a-InGaZnO₄ (cooling rate 270 K/ps), O atom (of a hydroxyl; neighbours Zn at 1.86 Å (which has 3 O), Zn at 1.96 Å (5 O); H at 0.983 Å; 0.98 Å from the defect) at interstitial H (charge +1; as a hydroxyl; nearest metals Zn at 2.3 Å, Zn at 2.4 Å, Ga at 2.5 Å, Ga at 2.8 Å and In at 3.2 Å) by HSE06 ΔSCF on r²SCAN geometries (remark: a learned potential made the glass; without the cell's charged background, about 0.2 eV higher per unit of positive charge) => EB(O 1s) − ⟨EB(O 1s, defect-free film)⟩ 1.22 eV